* tetragonal F$_8$Tl$_3$U (space group I4/mmm): r2SCAN+U valence-band effective DOS at room temperature 2.2e+20 cm⁻³, energy offset ΔE to the next same-spin valence band 0.89 eV, energy offset to the valence-band maximum of the other spin channel 0.92 eV